DFT results

Task: estimate the r²SCAN on HSE06 geometries result for Cu on Zn's site next to Sn on Zn's site in wurtzite ZnO [P63mc] (charge +2, spin 1/2, about C1 symmetry, nucleus: O with 1 Sn at 1.95 Å, 2 Zn at 2.04 Å and 1 Cu at 2.30 Å, 2.3 Å from the atom with the most spin).
Answer: electric quadrupole interaction constant eQV_zz/h of O-17 -4.36 MHz and spin density integrated over the atom's Voronoi cell 0.000 electrons

Q: What does r²SCAN + one-dimensional multiphonon theory with HSE06 coupling give for Mo on Al's site in alpha-Al2O3 [R-3c] (net spin 1 μB at charge +2 and 2 μB at charge +1) (remark: from an extrapolated curve; depends on where the coupling is taken; such values missed their lab check badly, and real capture can be far faster)?
A: The hole capture cross section by direct multiphonon emission at room temperature for the defect in charge state +1 is 6.6e-20 cm².

Q: What does r²SCAN give for a Zn atom (with a share of the trapped electrons; neighbours O at 1.92, 2.01 and 2.01 Å; nearest metal In at 2.52 Å; 1.91 Å from the defect) at an O vacancy with one H 3.5 Å away (charge -1; as H on metal; the missing O was bonded to 1 In and 3 Zn; the metals nearest to the vacant site are In at 1.6 Å, Zn at 1.9 Å, Zn at 2.6 Å, Zn at 2.6 Å and Zn at 3.0 Å) in amorphous InZnO_x (In/Zn = 1/5) (remark: such values missed their lab check; a learned potential made the glass; metals trap two of the electrons, and in HSE06 such forms are almost never as stable as charge +1; includes a lasting rearrangement of the glass; the sign means little, as η is near 1)?
A: The ⁶⁷Zn quadrupole coupling C_Q (eQV_zz/h) is -12.9 MHz and the quadrupolar asymmetry parameter η_Q is 1.

Q: What does HSE06-D3(BJ)//r²SCAN+rVV10 give for the etch step (*Ge)GeHCl2 + H2O(g) → *GeH + GeHCl2(OH)(g) (H2O breaking the last Ge-Ge back bond) on H-terminated Ge(111) (one H per surface Ge atom) (1.25 nm² surface cell) (remark: not checked against measurements)?
A: The adsorption energy E_ads before reaction (negative = exothermic) is -0.24 eV, the ΣE(isolated products) − ΣE(isolated reactants) is 0.73 eV, the final-state energy relative to the separated reactants (products still adsorbed) is 0.37 eV and the desorption energy of the gas-phase product is 0.36 eV.

Q: What does r²SCAN-D4/SMD//B3LYP-D4 with no outer waters and a literature proton hydration energy give for the aqueous-phase deprotonation step [Ta(H3SiO4)2(OH)3(H2O)] → [Ta(H3SiO4)2(OH)4]⁻ + H⁺ (ligand, in any protonation state: silicate) (remark: the same calculation in ωB97M-V/SMD missed its lab check; the method's mean absolute error on like measurements is 4.0 log units)?
A: The acid dissociation exponent at 25 °C is 2.9.

Q: What does HSE06 ΔSCF on r²SCAN+rVV10 geometries give for a Cl atom (in Cl2Si; bonded to Si; one of 2 alike) of the adsorbed product of the step SiCl3* → SiCl2* + Cl* (earlier: Si2Cl6 dissociates at its bond to SiCl3; SiCl3 = trichlorosilyl) on bare monoclinic ZrO2(-111) (coverage 0.75 per nm²) (remark: its lab check passed, but had no case like this; the product may have lower forms)?
A: The Cl 2p3/2 core ionization energy (relative to the vacuum level of the surface with no adsorbate, calibrated using one experimental peak) is 204.43 eV.

Task: estimate the LDA on rescaled PBEsol geometries result for the ledge along [1-10] on the (110)-oriented surface of iridium [Fm-3m] (no reconstruction, monolayer-high, from the (5 5 -1) vicinal surface with 9.6 Å wide terraces) (remark: rough, as it depends on the slab's thickness; such dipoles came out smaller than the few measured ones).
Answer: step-induced dipole moment μ per edge repeat (μ > 0 lowers the work function) -0.039 D

Task: estimate the LAK on r²SCAN geometries result for an O atom (bonded to 2 Ga and 1 Zn; 3.55 Å from the defect) at interstitial H (charge +1; as a hydroxyl; nearest metals Ga at 2.3 Å, Zn at 2.3 Å, Ga at 2.4 Å, Ga at 2.5 Å and In at 2.8 Å) in amorphous In-Ga-Zn oxide (In:Ga:Zn = 1:4:1) (remark: such values missed their lab check; a learned potential made the glass; the sign means little, as η is near 1).
Answer: ¹⁷O quadrupole coupling constant (C_Q) 5.31 MHz